Calculated properties

B2Ga2InP5 (I-4m2) by MACE-MPA-0 (machine-learned potential) => energy of formation -0.12 eV/atom